Computed values

amorphous Si3N4 with surface densities of 4.3 NH2 and 4.3 NH per nm², reaction N-H* + Ru(EtCp)2 → N-Ru(EtCp)* + EtCpH (Ru(EtCp)2 = bis(ethylcyclopentadienyl)ruthenium) at a full inhibitor layer of HCOOH (bound by HCOOH + NH2* → CHO2* + NH3; 4.3 per nm²), less one molecule per cell,, 1.16 nm² surface unit cell; optB88-vdW//r2SCAN+rVV10 (remark: not checked against measurements; its edge-sharing tetrahedra may be unusually reactive; one patch of a glass that a learned potential made; the slab has a lower form); energy of the adsorbed products relative to the separated reactants: 0.55 eV
process e⁻ + In(NH2) → In⁻ + NH2 (DEA, gas phase); r2SCAN-D4//ωB97X-D3(BJ) (remark: not checked against measurements; an atom's spin-orbit lowering may be too small); thermochemical onset at 0 K: 2.48 eV
electron-induced cleavage of a free MnBr(CO)5 molecule into neutral MnBr(CO)4, the CO⁺ fragment ion and 2 outgoing electrons; ωB97M-V//ωB97X-D3(BJ) (remark: not checked against measurements); thermochemical onset at 0 K: 15.35 eV
α-quartz SiO2 (P3221), S_O–S_O center, charge state 0; r²SCAN (remark: such values missed their lab check); initial-state chemical shift of the oxygen 1s binding energy for one atom 3.6 Å from the centre of the defect, referenced to the perfect lattice: -0.11 eV; initial-state chemical shift of the oxygen 1s binding energy for one atom 3.7 Å from the centre of the defect, referenced to the perfect lattice: -0.08 eV; initial-state chemical shift of the oxygen 1s binding energy for one atom 4.1 Å from the centre of the defect, referenced to the perfect lattice: 0.17 eV; initial-state chemical shift of the oxygen 1s binding energy for one atom 4.2 Å from the centre of the defect, referenced to the perfect lattice: -0.05 eV; initial-state chemical shift of the oxygen 1s binding energy for one atom 4.3 Å from the centre of the defect, referenced to the perfect lattice: 0.05 eV; initial-state chemical shift of the oxygen 1s binding energy for one atom 4.8 Å from the centre of the defect, referenced to the perfect lattice: 0.05 eV
atomic C adsorbed on Co/Si-terminated CoSi(100) precovered with 12.8 Si per nm², 1.17 nm² cell; rev-vdW-DF2 (remark: the surface itself rearranges); smallest bond length between C of the adsorbate and Si of the surface: 1.92 angstrom; smallest bond length between C of the adsorbate and Co of the surface: 2.16 angstrom
Si(100)-(2×1):Cl with one Cl on each dimer atom, etch step (*Si)2GeCl2 + HCl(g) → (*Si)GeCl3 + *SiH (HCl breaking the Ge-Si back bond; once the site has reacted with 1 Cl2; Ge in place of the reacting Si atom), surface unit cell of 1.18 nm²; transition-state theory on HSE06-D3(BJ)//r2SCAN+rVV10 with a ωB97M-V cluster correction (remark: r2SCAN+rVV10 missed its lab check on barriers; a lower path may exist; includes the strain of a crowded layer); lg(r/s⁻¹) per free surface site at 25 °C, starting from the gas at a pressure of 1 Torr: -26.5; lg(r/s⁻¹) per free surface site at 250 °C, starting from the gas at a pressure of 1 Torr: -14.1; lg(r/s⁻¹) per free surface site at 600 °C, starting from the gas at a pressure of 1 Torr: -7.3; lg(k/s⁻¹) at 25 °C, reactant already adsorbed: -21.5; lg(k/s⁻¹) at 250 °C, reactant already adsorbed: -7.6; lg(k/s⁻¹) at 600 °C, reactant already adsorbed: -0.2
the reaction Ru(CH2CHCHCH2)(PhEt)(g) + 24 O3(g) → Ru(s) + 12 CO2(g) + 8 H2(g) + 24 O2(g), PhEt: ethylbenzene; optB88-vdW//rev-vdW-DF2 (remark: this method missed its lab check, putting depositions too far uphill); ΔE_rxn (electronic): -80.54 eV; Gibbs reaction energy at 200 °C, all gases at 1 bar each: -93.81 eV; Gibbs reaction energy at 300 °C, all gases at 1 bar each: -96.38 eV; Gibbs reaction energy at 400 °C, all gases at 1 bar each: -98.91 eV
the gas-phase reaction Zn(C2H5)Cl → ZnCl + C2H5; a collision-limit estimate on ωB97M(2)//PBE0-D3(BJ) with Lindemann falloff (remark: not checked against measurements); log k upper limit (base 10, k in s⁻¹) at 300 °C and 100 Pa N2: -8.8
Ca-Hf co-doped wurtzite AlN with 25% Ca and 25% Hf on the cation sites, 0 GPa, Al24Ca12Hf12N48 quasirandom supercell, single configuration; HSE; longitudinal acoustic velocity along c (open circuit): 6.18 km/s
reaction FeH2(CO)2(g) → FeH2(CO)(g) + CO(g); B2GP-PLYP-D3(BJ)//ωB97X-D3(BJ) (remark: not checked against measurements; a ground state's spin is unsure); bond cleavage energy at 0 K: 1.64 eV
Al + Zr system (two neutral atoms in free space), lowest state identified, atoms colliding head-on, vs. initial relative kinetic energy; scalar-relativistic LDA (remark: not checked against measurements); classical turning point at 1000 eV: 0.507 angstrom; classical turning point at 3000 eV: 0.3338 angstrom
gas-phase reaction Be(OtBu)2 → Be(OH)(OtBu) + Me2C=CH2; transition-state theory on r2SCAN-D4//PBE0-D3(BJ) (remark: not checked against measurements); log10 of the high-pressure-limit rate constant in s⁻¹ at 200 °C: -12.3; log10 of the high-pressure-limit rate constant in s⁻¹ at 300 °C: -7.7; log10 of the high-pressure-limit rate constant in s⁻¹ at 400 °C: -4.4
adsorbate-free W(110), F atom (in FS; bonded to S) of reacted SF6 (split into FS (on W) and 5 × F (on W)), coverage = 0.88/nm2; PBEsol ΔSCF on r2SCAN+rVV10 geometries (remark: its lab check passed, but had no case like this; other products may be lower); F 1s core-level binding energy relative to E_F (calibrated against one experimental peak): 682.98 eV
hexagonal barium zinc silicide (BaZnSi) (P63/mmc), structure optimized with r2SCAN; r²SCAN; v_F (Fermi-surface average): 4.96 ×10⁵ m/s
bare W(110) vs. amorphous Si3N4 (4.3 nm⁻² NH2, 4.3 nm⁻² NH), initial uptake of Mo(CO)6 after the inhibitor (dimethylamino)trimethylsilane (100 Pa; a full layer wherever it stays), P_prec = 10 Pa; transition-state theory on r2SCAN+rVV10 (no better than guessing on published processes) (remark: this method missed its lab check on sticking probabilities; first steps on ideal surfaces, not a film's selectivity; one patch of a glass that a learned potential made; the slab has a lower form; this approach missed its lab check on selectivity; uptake on W(110) is rough); log10 of the uptake selectivity for W(110) over Si3N4 (ratio of rates) at 150 °C: 11.6; log10 of the uptake selectivity for W(110) over Si3N4 (ratio of rates) at 250 °C: 9.4; log10 of the uptake selectivity for W(110) over Si3N4 (ratio of rates) at 350 °C: 7.6
hexagonal Zr-Ir-Sn compound ZrIrSn (P-62m), structure optimized with r2SCAN; PBEsol + Boltzmann transport with a constant mean free path (remark: not checked against measurements); relative resistivity change in a transverse magnetic field (orbital effect, averaged over three axes, B times mean free path of 100 T nm): 0.60 %; relative resistivity change in a transverse magnetic field (orbital effect, averaged over three axes, B times mean free path of 1000 T nm): 43 %; longitudinal orbital MR (three-axis average, field × mean free path = 100 T nm): 0.21 %; longitudinal orbital MR (three-axis average, field × mean free path = 1000 T nm): 8.1 %
tetragonal Cu-Al compound CuAl2 (I4/mcm), free-standing 0.99 nm thick (110) film, 9-layer slab, Al-terminated on both sides, outermost Al–Al interlayer spacing 1.35 Å before relaxation, ordered N adlayer on the top surface at 4.9 atoms/nm², transport along [001] at 300 K; RPBE on rescaled r2SCAN geometries (remark: not checked against measurements); G_ball/W (ΔE_F = -0.2 eV): 6.23 G₀/nm; G_ball/W (ΔE_F = -0.1 eV): 7.10 G₀/nm; G_ball/W (ΔE_F = +0.1 eV): 7.10 G₀/nm; G_ball/W (ΔE_F = +0.2 eV): 7.15 G₀/nm
monoclinic HfO2, C_i center, net magnetization 0 μB (q = 0), 1 μB (q = -1), metastable geometry for q = -1; HISS (remark: a lower electronic state was found; one charge is never the lowest (negative U); such barriers missed their lab check, and real ones can be far lower); classical electron capture barrier at charge 0 from the configuration coordinate diagram: 0.01 eV; Marcus barrier height for electron trapping at the defect with charge 0: 0.02 eV
bare Cu(100) substrate, ordered monolayer of the amine C8H19N (R-NH2 → RNH2*, R = octyl), molecules packed at 3.94 per nm², 1 to a cell; rev-vdW-DF2; count of tail torsion angles in the gauche state: 0 per cell; average number of bonds anchoring the adsorbate to the surface: 1 per molecule; length of the bond between the molecule's nitrogen atom and the surface copper atom: 2.13 angstrom
amorphous InGaZnO4 with a low mass density of 5.53 g cm⁻³, O atom (bonded to 1 In and 3 Zn; 3.59 Å from the defect) at interstitial H (charge -1; as a hydroxyl; nearest metals Zn at 2.5 Å, Zn at 2.5 Å, Zn at 2.7 Å, Zn at 3.2 Å and Zn at 3.6 Å); HSE06 on r2SCAN geometries (remark: such values missed their lab check; a learned potential made the glass; it may ionize in a larger cell; metals trap two of the electrons, and in HSE06 such forms are almost never as stable as charge +1; includes a lasting rearrangement of the glass); ¹⁷O NMR quadrupolar coupling parameter C_Q: -1.35 MHz
amorphous GaZnO_x (Ga/Zn = 1/2), Zn atom (bonded to 4 O; 3.54 Å from the defect) at an O vacancy (charge 0; the missing O was bonded to 2 Ga and 1 Zn; nearest metals Ga at 1.6 Å, Ga at 1.6 Å, Zn at 2.9 Å, Zn at 3.4 Å and Zn at 3.4 Å); r²SCAN (remark: not checked against measurements; a learned potential made the glass; includes a lasting rearrangement of the glass; with the core hole its sign may differ); initial-state Zn 1s core-level binding energy shift relative to the Zn average in the defect-free film: 0.55 eV; defect-induced initial-state shift in the Zn 1s binding energy of the same atom: -0.14 eV
Ba + Pt system (two neutral atoms in free space), vs. E_cm, classical scattering on the repulsive part of V(r), lowest state found; scalar-relativistic MP2 (remark: not checked against measurements); momentum-transfer cross section at 100 eV: 5.63 Å²; momentum-transfer cross section at 300 eV: 3.84 Å²
MoO(OH)Cl2 adspecies on the Si termination of tetragonal MoSi2(112); rev-vdW-DF2; smallest bond length between Mo of the adsorbate and Si of the surface: 2.52 angstrom; shortest Mo(adsorbate)–Mo(surface) bond length: 3.10 angstrom; smallest bond length between Cl of the adsorbate and Si of the surface: 2.18 angstrom; smallest bond length between O of the adsorbate and Si of the surface: 1.70 angstrom; smallest bond length between O of the adsorbate and Mo of the surface: 2.14 angstrom; longest molybdenum-chlorine bond length in the adsorbate: 2.71 angstrom
decomposition of surface-bound MoO(CH3)Cl2 to surface-bound MoO(CH3)Cl and chlorine adatom on Mo(110); RPBE//rev-vdW-DF2 (remark: a bond is so stretched that an adsorbate may be little more than its pieces); activation energy (E_a) relative to the adsorbed reactant state: 0.17 eV